Formula	Symmetry	System	Functional	Remark	Result
Mo(110) (clean surface)	-	MoCl5 adsorbed on a full inhibitor layer of isopropanol (bound by iPrOH → C3H7O* + ½ H2; 3.9 per nm²), less one molecule per cell,, in-plane cell area 1.54 nm²	r²SCAN+rVV10	the inhibitors move aside, over an unknown barrier	minimum distance between molybdenum atoms of the molecule and surface molybdenum atoms 2.54 angstrom; vertical distance of the precursor's Mo above the undisturbed layer's highest heavy atom -1.6 angstrom; Bader net charge of the adsorbate -2.25 e
bare W(100)	-	one impact of a neutral 15 eV He atom, incident along the normal, on a line that passes 1.81 Å from W at the top and 1.89 Å from W at the top, slab at 0 K, depths below the host's highest atom, negative above it	r²SCAN molecular dynamics	one trajectory, not a mean	E_kin,slab(t = 301.3 fs) 2.96 eV
amorphous In-Ga-Zn oxide (In:Ga:Zn = 2:1:2)	-	O atom (bonded to 3 In and 1 Zn; to 2 In and 1 Zn without the defect; 3.90 Å from the defect) at an O vacancy holding two H (charge +2; as one H on metal and a hydroxyl; the missing O was bonded to 2 In and 2 Zn; nearest metals In at 2.2 Å, In at 2.6 Å, Zn at 2.7 Å, Zn at 3.0 Å and In at 3.8 Å)	r²SCAN	not checked against measurements; a learned potential made the glass; the structure isn't a minimum in HSE06; without the cell's charged background, about 0.2 eV higher per unit of positive charge; with the core hole its sign may differ	initial-state O 1s core-level shift (CLS) from the mean O binding energy in the defect-free film -0.06 eV; initial-state O 1s core-level binding energy shift relative to the same atom in the defect-free structure 0.32 eV
Ge	Fd-3m	under a constant hydrostatic pressure of 8 GPa, in tension along [111], other stresses relaxed, stress and strain counted from the hydrostatic state	r²SCAN	-	ΔH at tensile strain ε = 15% 224.9 meV per atom; ΔH at tensile strain ε = 17.5% 289.1 meV per atom; ΔH at tensile strain ε = 20% 354.8 meV per atom; ΔH at tensile strain ε = 22.5% 419.8 meV per atom; ΔH at tensile strain ε = 25% 483.1 meV per atom
free-standing (101) slab of tetragonal (P42/nmc) HfO₂ with 5 cation layers	-	hkl in the 3.6 × 3.6 × 5.2 Å cell setting, 4 HF/45 Å² adsorbed on each face	r²SCAN+rVV10	not checked against measurements; it may have no barrier to the lower form; sensitive to the arrangement of H; only metastable; the k-mesh can miss a band edge	ionisation potential referenced to the higher of the two faces' vacuum levels 6.70 eV; E_vac − E_VBM at the surface with the lower E_vac 6.64 eV; electron affinity of the surface with the higher vacuum level 1.52 eV; EA (lower-vacuum-level face) 1.46 eV; calculated electronic band gap (counting any surface states) 5.18 eV
extra Ru atom in borosilicate glass with four B to 15 Si	-	averaged over the lowest-energy site in each cell	r²SCAN+rVV10 on r²SCAN geometries	not checked against measurements; the glass is a bond-switching model	double donor level (2+/+) above Ev 1.10 eV; donor level (+/0) above Ev 3.41 eV; acceptor level (0/−) above Ev 4.28 eV
Si at the Mo(110)/α-quartz SiO₂(0001) coincidence interface with O-terminated SiO₂	-	1 solute per 1.19 nm², 17:6 surface unit cell match, twist angle 4.7°, SiO₂ strain -0.9% and -4.3%	PBEsol	not checked against measurements; an idealized interface, with no sites tried inside the SiO2; the partner has distorted	energy change on moving the solute from a substitutional site in bulk Mo to the most stable segregation site -0.65 eV
platinum silicide	Pnma	(011) face, outer planes as cut: Si2/Si2/Pt2/Pt2 at depths of 0.0/1.0/1.9/2.2 Å, axes: 5.7 × 3.6 × 6.0 Å	RPBE//rev-vdW-DF2	not checked against measurements; the surface reconstructs far from this termination	E_surf (at mid-range chemical potentials) 1.38 J m-2
the reaction Co(CO)3(NO)* → Co(CO)2(NO)* + CO* on Si-terminated CoSi2(111) precovered with 16.1 Si per nm²	-	1.12 nm² cell	RPBE//rev-vdW-DF2	-	reverse activation barrier from the separately adsorbed products 0.69 eV; apparent activation energy relative to the gas-phase reactant 1.64 eV
amorphous HfO2 on amorphous Al2O3	-	O vacancy (charge +2; 1.0 Å into the amorphous Al2O3 from the interface; nearest its centre are Al at 1.6 Å, O at 1.6 Å and O at 2.1 Å) in a stack	PBEsol on HSE06 geometries	atoms' shifts narrowly missed their lab check; one small model of the interface; includes a wider rearrangement of the stack	defect-induced initial-state ΔEB(Hf 4f) for one atom at a distance of 2.5 Å from the defect center 0.37 eV; defect-induced initial-state ΔEB(O 1s) for one atom at a distance of 2.6 Å from the defect center 0.07 eV; defect-induced initial-state O 1s binding-energy shift for one atom 2.9 Å from the defect center (lower-valued of 2 site types at that distance) -0.04 eV; defect-induced initial-state O 1s binding-energy shift for one atom 2.9 Å from the defect center (higher-valued of 2 site types at that distance) 0.50 eV; defect-induced initial-state ΔEB(O 1s) for one atom at a distance of 3.0 Å from the defect center 0.27 eV; defect-induced initial-state ΔEB(Al 2p) for one atom at a distance of 3.2 Å from the defect center 0.45 eV
aluminum arsenide	-	In-on-Al substitution (InAl), neutral charge state	r²SCAN + T-matrix and Boltzmann transport	this method missed its lab check	300 K lattice thermal conductivity at a defect density of 1E17 cm-3 100 W/(m·K); lattice thermal conductivity (LTC) with 1 × 10^18 defects/cm^3 at T = 300 K 96.2 W/(m·K); lattice heat conductivity for 1 × 10¹⁹ defects per cubic centimeter at 300 K 77.0 W/(m·K); lattice thermal conductivity κL (300 K, 1e20 defects/cm³) 39.4 W/(m·K); phonon heat conductivity for 1 × 10²¹ defects per cubic centimeter at 300 K 14.9 W/(m·K)
aluminum	Fm3̄m	interstitial O paired with Co substituting for Al, 4.41 Å pair in a 108-site cell, 1 host atom common to both first shells, O–Al coordination number 4	r²SCAN	-	minimum O-Al distance 1.87 angstrom